Computed values

At the PET-OMat-S (machine-learned potential) level, a 2D sheet of TiZrSeS2O3 (remark: doubtful: the cell and its end members may not have kept one structure) shows an alloy formation energy referenced to the corresponding ZrTiSeS5 and ZrTiSeO5 sheets of 135.2 meV/atom.